At the vdW-DF2 level, AsH<sub>3</sub> adsorption on the pristine TiN(111) slab with Ti termination (molecularly adsorbed at 1.08 per nm²) (remark: at best metastable, as a reacted form is lower in r2SCAN+rVV10) shows a shortest bond from adsorbate As to surface Ti of 2.71 Å.